Computed values

Within GGA-PBEsol, KCsCl2 in R-3m (-0.5% biaxial strain parallel to (0001)) is found to have a theoretical direct gap Eg,dir of 4.926 eV.
FeAgRb4F8 in C2/m was studied in GGA-PBEsol (remark: not the ground state), where its maximum site-projected spin moment equals 3.696 Bohr magnetons.